Q: What does LAK on r2SCAN geometries give for an O atom (bonded to 1 In, 1 Ga and 1 Zn; 3.91 Å from the defect) (the lower in coupling of 2 such) at an O vacancy (charge +2; the missing O was bonded to 2 In and 1 Zn; nearest metals In at 2.2 Å, Zn at 2.5 Å, Ga at 2.9 Å, In at 3.4 Å and Zn at 3.5 Å) in amorphous InGaZnO4 (cooled at 3 K/ps) (remark: such values missed their lab check; a learned potential made the glass)?
A: The quadrupole coupling C_Q of ¹⁷O is 4.47 MHz.

Q: What does r2SCAN with semicore states give for an O atom (bonded to 2 In and 2 Ga at 2.01 to 2.18 Å) in a-InGaO (In:Ga = 1:1) (melt-quench model no. 1, without defects) (remark: such values missed their lab check; a learned potential made the glass; the sign means little, as η is near 1)?
A: The quadrupole coupling C_Q of ¹⁷O is 2.64 MHz.